I6 Mn1 Ni1 in C2/m / HSE / calculated electronic band gap: 0.0 eV
C₁₈H₁₈N₄O₆ in P1 / HSE / calculated electronic band gap: 2.5 eV